amorphous HfO₂ surface bearing 6.7 OH groups per nm², reaction O-H* + LaCp3 → O-La(C5H5)2* + CpH (LaCp3 = tris(cyclopentadienyl)lanthanum) at a full inhibitor layer of (dimethylamino)trimethylsilane (bound by SiMe3(NMe2) + H* → SiC3H9* + C2H7N; 2.5 per nm²), 1.19 nm² periodic slab, gas held at 10 Pa / transition-state theory on rev-vdW-DF2//r2SCAN+rVV10 (remark: not checked against measurements; one patch of a glass that a learned potential made; with estimated vibrations) / Arrhenius activation energy of the surface reaction starting from the adsorbed state at 250 °C 2.07 eV / log10 of the forward rate constant from the adsorbed state (s⁻¹) at 250 °C -8.4 / log10 k_r (reverse reaction, k_r in s⁻¹) at 250 °C 9.3 / log10 of the reactive sticking coefficient at 250 °C -18.0